First-principles data

Crystal, Case, Method, Remark, ⁷¹Ga quadrupolar coupling constant C_Q [MHz]
amorphous InGaZnO4, "Ga atom (bonded to 4 O; 3.88 Å from the defect) at an O vacancy holding one H (charge -1; as H on metal; the missing O was bonded to 3 In and 1 Zn; nearest metals Zn at 1.5 Å, Zn at 1.7 Å, Zn at 1.8 Å, Zn at 2.4 Å and Zn at 3.2 Å)", LAK on r²SCAN geometries, "such values missed their lab check; a learned potential made the glass; metals trap two of the electrons, and in HSE06 such forms are almost never as stable as charge +1; includes a lasting rearrangement of the glass", -9.3